First-principles data

Ga$_2$AlAs$_3$ [Imm2, orthorhombic], (010) slab, 12.1 Å film; MS2; VBM depth below vacuum 5.34 eV